{"compound": "Cd₃Pd(111) slab", "space_group": "Pm3̄m", "system": "d_slab = 9.6 Å", "method": "PBEsol", "workfunction [eV]": 4.50}
{"compound": "CdNi₃O₄", "space_group": "Pm3̄m", "system": "neutral Cd vacancy defect (VCd), 32-atom supercell, referenced to the pure elements", "method": "PBEsol", "ΔE_f [eV]": 1.48}